DFT results

Task: estimate the ωB97M-V//ωB97X-D3(BJ) result for gaseous BOF (name: fluorooxoboron).
Answer: O 2p share of the orbital emptied by vertical ionization 78 %, B 2p share of the orbital emptied by vertical ionization 12 %, F 2p share of the orbital emptied by vertical ionization 7 % and root-mean-square radius of the orbital emptied by vertical ionization 1.1 Å